Calculated properties

With r2SCANh, we obtain for SmHS in P63/mmc, hexagonal (remark: 4f levels left out) a theoretical smallest direct band-gap energy Eg,dir of 3.00 eV. Calculations on a (1 1 2) slab of NdAc3Be4O10 in P1, triclinic with r2SCAN yield a surface energy σ of 1.27 J m⁻².